Calculated properties

double perovskite MgLa$_{2}$GeO$_{6}$, Mg-site Fe, 1 in 4 by mBEEF (remark: doubtful: it includes the strain energy of another functional's geometry) → ΔE$_{sub}$ 3.81 eV
monoclinic Rb$_{2}$HOBr (P2$_{1}$/m), (010) surface, 8.8 Å film by DFT (LDA) (remark: doubtful: it includes the strain energy of another functional's geometry) → surface energy γ 0.27 J m⁻²
1T-vanadium disulfide (P-3m1) by DFT-r2SCAN → density of electronic states g(E) within roughly 0.4 eV on either side of the Fermi level 0.549 states/eV per atom, electron spin polarization in an energy window around E$_{F}$ 67.78 %, maximum local spin moment 1.084 Bohr magnetons
orthorhombic RuIrO$_{4}$ (Cmmm), neutral Ru-on-Ir antisite, 24-atom cell by LAK → density of electronic states g(E) within roughly 0.4 eV on either side of the Fermi level 0.450 states/eV per atom
monoclinic ordered MoS$_{1.5}$Te$_{0.5}$ (C2/m), nanosheet, 1 layer by SevenNet-l3i5+D3(BJ) (machine-learned potential) → cleaving energy 0.50 J m⁻²
monoclinic Pd$_{5}$Al$_{2}$ (C2/c), (001) surface, 10.7 Å film by r2SCAN+SOC → E$_{vac}$ − E$_{F}$ 4.57 eV
monoclinic ScTaS$_{4}$ (P2/m), nanosheet, 3 layers by r2SCAN+D3(BJ) → cleaving energy 0.39 J m⁻²
tetragonal LiO$_{2}$Cl (P4$_{2}$/ncm), nanosheet, 3 layers by PBEsol+D3(BJ) → effective mass of electrons 0.86 m_e